DFT results

ZnK2O2 (space group #72); GW (G₀W₀@r²SCAN); calculated min. direct gap 4.49 eV; quasiparticle residue at the top of the valence band 0.76; quasi-particle pole strength at the conduction band bottom 0.84; calculated band-gap energy (incl. SOC) 4.49 eV; calculated smallest direct gap including spin–orbit coupling (SOC) 4.49 eV
PuAc2Rb3O6 (space group #12); HSE06; calculated min. direct gap 2.18 eV
Li2(NH3)8Te2 (space group P-1); HSE06; calculated min. direct gap 2.49 eV; calculated band-gap energy (incl. SOC) 2.20 eV; calculated smallest direct gap including spin–orbit coupling (SOC) 2.27 eV
C10H28ClN5O11S (space group #5); HSE06; calculated min. direct gap 5.53 eV; calculated band-gap energy (incl. SOC) 5.53 eV